Simulation summary

crystal, theory, size of the longitudinal piezoelectric coefficient d along c [pC/N]
wurtzite lithium fluoride, "r2SCAN, for one domain at 0 K", 31.1